Within PBE0@PBE, InGa<sub>4</sub>AlN<sub>6</sub> (space group P3m1, trigonal) (-2% uniaxial deformation along [0001]) is found to have a calculated smallest direct gap of 3.055 eV.
Within DFT-HSE06, SnSiO<sub>4</sub> (space group Cmmm, orthorhombic) ((001) in-plane biaxial strain of -0.5%) is found to have a calculated smallest direct gap of 4.111 eV.
Sn<sub>2</sub>Ge<sub>2</sub>Se<sub>3</sub>Te (space group Pm, monoclinic) (+3.38% [010]/[001] shear strain) was studied in HSE06@PBE (remark: doubtful: the k-points may have missed a band edge, or a crossing of bands), where its calculated smallest direct gap equals 1.125 eV.
Within GW (G0W0@PBE), SrHF (space group F-43m, cubic) is found to have a calculated smallest direct gap of 7.579 eV.
InGa2AlO6 (space group Cm) was studied in HSE06@PBE, where its calculated smallest direct gap equals 4.075 eV.
Within HSE06@PBE, Ga<sub>2</sub>Al<sub>3</sub>Sb<sub>5</sub> (space group Cm, monoclinic) ((001) in-plane biaxial strain of -3%) is found to have a calculated smallest direct gap of 1.348 eV.
Within B3PW91, InGaPSb (space group Pmm2, orthorhombic) ((001) in-plane biaxial strain of +2%) (remark: doubtful: the run may have ended in a false, metastable or unconverged electronic or spin state) is found to have a calculated smallest direct gap of 0.267 eV.
Within HSE06@PBE, Cd2Mg2SSeTe2 (space group Pmm2, #25) is found to have a calculated smallest direct gap of 1.869 eV.